* amorphous In-Zn oxide (In:Zn = 5:1), In atom (bonded to 5 O; 3.48 Å from the defect) at an O vacancy (charge 0; the missing O was bonded to 3 In; nearest metals In at 1.7 Å, In at 1.8 Å, In at 2.1 Å, In at 3.5 Å and In at 3.8 Å): HSE06 on r²SCAN geometries (remark: such values missed their lab check, which had only other elements; a learned potential made the glass; it may ionize in a larger cell) ¹¹⁵In quadrupolar coupling constant C_Q -448 MHz